Simulation summary

Calculations on GeSbSe [Pnna] with HSE06+D3 yield a calculated bandgap of 1.46 eV. Calculations on SnIn₃CdP₅ [C222₁, orthorhombic] with HSE yield a calculated bandgap of 1.29 eV. With HSE, we obtain for LaTl₂KS₃ [P2₁/m, monoclinic] a calculated bandgap of 2.19 eV. With r²SCAN+U, we obtain for CuKO₂ [P4/mbm, tetragonal] a calculated bandgap of 1.53 eV. Calculations on Si₂OS₃ [P4̄n2, tetragonal] with HSE yield a calculated bandgap of 3.80 eV. With r²SCAN+rVV10, we obtain for Cs3VTe4 [Pnma] a calculated bandgap of 1.14 eV. Calculations on GaSb₃O₆ [P2₁/c, monoclinic] with HSE yield a calculated bandgap of 3.15 eV. With DD-r²SCANH with spin-orbit coupling, we obtain for ScSbO4 [P2/c] a calculated bandgap of 5.81 eV. Calculations on BaAu2O2 [I41/amd] with r²SCAN yield a calculated bandgap of 1.97 eV. With HSE, we obtain for SnAuRbTe₃ [Ibam, orthorhombic] a calculated bandgap of 1.41 eV. With r²SCAN+rVV10, we obtain for Sn₂NaCsSb₂ [R3m, rhombohedral] a calculated bandgap of 0.31 eV. Calculations on Lu2ZrO5 [Cmcm] with r²SCAN0 yield a calculated bandgap of 6.77 eV.